DFT results

YRu3B2 (Cmmm) (under -1.6% of biaxial strain in the (10-10) plane) was studied in r²SCAN, where its DOS within ~0.4 eV of EF equals 0.612 states/eV per atom.

tetragonal zirconium trialuminide was studied in rSCAN, where its DOS within ~0.4 eV of EF equals 0.251 states/eV per atom.